compound, case, theory, remark, W 4f7/2 XPS peak position on a Fermi-referenced binding-energy scale calibrated with one measured line [eV], W 4f7/2 CLS relative to the substrate component [eV]
bare W(110), "surface W atom (bonded to H and 10 W, and to Cl of the adsorbate; level with the adsorbate-free surface's top heavy atom) beside reacted HfCp2Cl2 (split into C10H9ClHf (on W), H (on W) and Cl (on W)), coverage 0.88 per nm²", RPBE ΔSCF on r2SCAN+rVV10 geometries, "its lab check passed, but had no case like this; other products may be lower", 31.35, -0.04